Within HSE06 on r²SCAN geometries, a Ga atom (bonded to 4 O; 3.83 Å from the defect) at interstitial H (charge -1; as a hydroxyl; nearest metals Zn at 2.5 Å, Zn at 2.6 Å, In at 2.6 Å, In at 2.8 Å and Ga at 2.9 Å) in InGaZnO$_4$ (amorphous) (remark: such values missed their lab check; a learned potential made the glass; metals trap two of the electrons, and in HSE06 such forms are almost never as stable as charge +1; includes a lasting rearrangement of the glass) is found to have a gallium-71 quadrupolar coupling C_Q of -17.4 MHz.